- Ga2Se2S3 (space group C2/m, #12): rVV10 (remark: doubtful: the cell and its end members may not have kept one structure) mixing energy relative to Ga2Se5 and Ga2S5 in the C2/m structure -4.648 meV per atom